Formula & Case & Method & Remark & Magnetic moment per atom [μB/atom] \\
\hline
RuIr3Co & (001) film, about 10 Å thick (on the ordered crystal's own axes) & DFT (r2SCAN) & doubtful & 0.3 \\